[DFT-PBEsol] tetragonal zirconia: relative energy E_rel (reference: Pca21 structure) = 8.87 meV per atom